Q: What does HISS give for a (010)-oriented CoCu₃ surface (space group C2/m, monoclinic) (3.7 Å film)?
A: The electronic density of states near the Fermi level (within about 0.2 eV) is 0.245 states/eV per atom, the spin polarization ratio near the Fermi energy is 3.58 % and the maximum spin magnetic moment on a single atom is 1.965 μ_B.

Q: What does r²SCAN give for the point defect W_Ta in K₃ScTa₂O₉ (space group P-3m1, trigonal) (25% W)?
A: The electronic density of states near the Fermi level (within about 0.4 eV) is 0.474 states/eV per atom.

Task: estimate the PET-OMAD-S (machine-learned potential) result for Ru₂Ir₂CuAl₃ (space group R-3m, rhombohedral).
Answer: second-order elastic constant C44 90.23 GPa, Poisson's ratio (Voigt–Reuss–Hill average) 0.297, polycrystalline longitudinal sound velocity 5.553 km/s, transverse elastic wave velocity in the polycrystal 2.984 km/s and Debye temperature from elastic wave velocities 420.9 K

Task: estimate the HSE12 result for a (100)-oriented Na₄LiI₅ surface (space group Immm, orthorhombic) (4.4 Å film).
Answer: CBM depth below vacuum 1.96 eV

Q: What does HSE give for Cs₄RuO₄ (space group I4/m, tetragonal) (remark: not the ground state)?
A: The heat of formation is -1.18 eV per atom.

Task: estimate the HSE result for the point defect C_N (site 4 of 4) in ZnAl₄GeN₆ (space group Cm, monoclinic) (1 in 18).
Answer: cell parameter a 5.454 Å, lattice parameter b 9.446 Å, c-axis length 5.040 Å, average bond length at the dopant site (4 nearest neighbors) 2.001 Å and volumetric strain based on volume per atom 0.894 %

Q: What does GGA-PBEsol give for Mn₂Cr₃AlS₈ (space group R-3m, rhombohedral)?
A: The maximum spin magnetic moment on a single atom is 3.898 μ_B.

Q: What does HSE03 give for a (11-20) film of Mg2PbS3 (about 8 Å thick (on the ordered crystal's own axes))?
A: The CBM depth below vacuum is 3.03 eV.

Q: What does WC give for the neutral point defect Pᵢ in Y₂Pd₆P₃ (space group P31m, trigonal) (33-atom cell, from the pure elements) (remark: doubtful: it includes the strain energy of another functional's geometry)?
A: The formation energy is -0.32 eV.

Q: What does GGA-PBEsol give for a film, in (100) orientation, of SrPdAl₃ (about 13 Å thick, with Mg for the outermost Al)?
A: The work function φ is 3.48 eV.

Task: estimate the r²SCAN result for Ni substituting for Hg in beta-HgS (space group F-43m) (1 in 16) (remark: doubtful: the run may have ended in a false, metastable or unconverged electronic or spin state).
Answer: total spin moment per cell 2.074 μ_B

Q: What does r²SCAN give for a (100)-oriented NbAs₂ surface (space group C2/m, monoclinic) (12.2 Å film)?
A: The ⟨d_NN⟩ is 2.621 Å, the z_max − z_min of the slab's atomic positions is 10.71 Å and the min. internuclear distance is 2.534 Å.

Task: estimate the r²SCAN result for Sc₂Co₂Si (space group Immm, orthorhombic).
Answer: computed energy gap 0.00 eV

Task: estimate the HSE result for a (11-20)-oriented Ca₄N₂BrI surface (space group R-3m, rhombohedral) (7.4 Å film).
Answer: E_surf 0.67 J/m^2

Q: What does r²SCAN+rVV10 give for a (100)-oriented Mg₂SnSiP₄ surface (space group I-4, tetragonal) (8.7 Å film)?
A: The E_vac − E_VBM is 5.10 eV.

Task: estimate the GGA-PBEsol result for a (100)-oriented YGa₄ surface (space group Imma, orthorhombic) (8.8 Å film) (remark: doubtful).
Answer: electronic density of states near the Fermi level (within about 0.2 eV) 0.402 states/eV per atom

Q: What does AM05 give for CsRbH2BrCl3 (space group C2) (remark: doubtful: it includes the strain energy of another functional's geometry)?
A: The excess enthalpy over a mechanical mixture of I422 CsRbH₂Cl₄ and I422 CsRbH₂Br₄ is 2.153 meV atom⁻¹.

Task: estimate the optB86b-vdW+U result for MnN4H8Cl2 (space group C2/m).
Answer: maximum spin magnetic moment on a single atom 4.624 μ_B

Task: estimate the GGA-PBEsol result for the neutral point defect V_Ru (next to 6 Al and 2 Ga) in Ru₃GaAl₂ (space group Cmmm, orthorhombic) (24-atom cell, from the pure elements).
Answer: formation energy 1.49 eV

Q: What does r²SCAN+SOC give for a (110)-oriented CoNi₂B surface (space group Cmcm, orthorhombic) (5.2 Å film) (remark: doubtful)?
A: The work function φ is 4.78 eV.

Q: What does r²SCAN+D3(BJ) give for a (100)-oriented SrAs surface (space group Immm, orthorhombic) (13.7 Å film)?
A: The CBM depth below vacuum is 2.61 eV.

Task: estimate the r²SCAN result for CaY₂Ru (space group P4/mmm, tetragonal).
Answer: cell parameter a 3.450 Å, c-axis length 9.590 Å, mass per unit volume 4.639 g cm⁻³, ⟨d_NN⟩ 3.062 Å and min. internuclear distance 2.933 Å

Q: What does HSE12s give for a (101)-oriented Sc₂HfIn₃ surface (space group P4/mmm, tetragonal) (9.2 Å film)?
A: The electronic density of states near the Fermi level (within about 0.2 eV) is 0.661 states/eV per atom.

Task: estimate the HSE result for a film, in (100) orientation, of Tc₂P₃ (about 10 Å thick, with Sb for the outermost P).
Answer: electronic density of states near the Fermi level (within about 0.2 eV) 0.326 states/eV per atom